Calculated properties

MoN4Ta2W (space group Amm2) / r²SCAN / near-Fermi-level density of states (DOS, window half-width ≈ 0.2 eV) 0.392 states/eV per atom
CuRuZr4 (space group P4/mmm) / HSE06 / near-Fermi-level density of states (DOS, window half-width ≈ 0.2 eV) 0.564 states/eV per atom
Zr2VFe3 (space group R-3m), at 8 GPa / r2SCAN+rVV10 (remark: doubtful) / near-Fermi-level density of states (DOS, window half-width ≈ 0.2 eV) 0.732 states/eV per atom / spin polarisation near the Fermi level 24.04 % / largest local spin magnetic moment μ_spin 2.155 μB
Ag3Te (space group Pm-3m) / TM / near-Fermi-level density of states (DOS, window half-width ≈ 0.2 eV) 0.220 states/eV per atom / average Fermi velocity 10.32 10⁵ m/s
AgScYZn (space group F-43m) / vdW-DF3-opt1 / near-Fermi-level density of states (DOS, window half-width ≈ 0.2 eV) 0.948 states/eV per atom / average Fermi velocity 3.281 10⁵ m/s
NV2Zn (space group R-3m), on the lattice of Ti2ZnN / GGA-PBEsol / near-Fermi-level density of states (DOS, window half-width ≈ 0.2 eV) 0.654 states/eV per atom / average Fermi velocity 2.894 10⁵ m/s / direction-averaged Drude plasma frequency 3.731 eV / in-plane Drude plasma frequency 3.495 eV / ωp ∥ c 4.162 eV / direction-averaged ρλ 12.24 10⁻¹⁶ Ω m²
Ag4CaSb2 (space group R-3m) / HSE12s+SOC / near-Fermi-level density of states (DOS, window half-width ≈ 0.2 eV) 0.092 states/eV per atom
MnPd5 (space group Cmmm) / PBEsol+SOC / near-Fermi-level density of states (DOS, window half-width ≈ 0.2 eV) 1.149 states/eV per atom / largest local spin magnetic moment μ_spin 3.885 μB / maximum absolute site-resolved orbital moment m_orb 0.011 μB
titanium monofluoride (TiF) (space group R-3m), at 3 GPa / LDA / near-Fermi-level density of states (DOS, window half-width ≈ 0.2 eV) 0.327 states/eV per atom / average Fermi velocity 1.699 10⁵ m/s
dizirconium carbide (Zr2C) (space group P-3m1) / OFR2 / near-Fermi-level density of states (DOS, window half-width ≈ 0.2 eV) 0.663 states/eV per atom / average Fermi velocity 3.006 10⁵ m/s
GaGeSrZn2 (space group I4mm) / GGA-PBEsol / near-Fermi-level density of states (DOS, window half-width ≈ 0.2 eV) 0.242 states/eV per atom / GH 44.71 GPa / Young's modulus E in the Hill approximation 108.5 GPa / C11 118.8 GPa / C12 27.03 GPa / C13 39.17 GPa
Ti2Cu3Ga (space group P4/mmm), on the lattice of Ti2Ru3Ga / r2SCAN+SOC (remark: doubtful) / near-Fermi-level density of states (DOS, window half-width ≈ 0.2 eV) 0.484 states/eV per atom
LaYSbTe (space group R3m) / optB86b-vdW / near-Fermi-level density of states (DOS, window half-width ≈ 0.2 eV) 0.437 states/eV per atom / average Fermi velocity 6.036 10⁵ m/s
Nb2Pt (space group I4/mcm), at 9 GPa / r2SCAN+SOC / near-Fermi-level density of states (DOS, window half-width ≈ 0.2 eV) 0.835 states/eV per atom
Pd5Pt (space group Cmmm) / AM05 / near-Fermi-level density of states (DOS, window half-width ≈ 0.2 eV) 2.023 states/eV per atom
Nb5Mo3 (space group P4/mmm), at 3 GPa / mBEEF / near-Fermi-level density of states (DOS, window half-width ≈ 0.2 eV) 0.690 states/eV per atom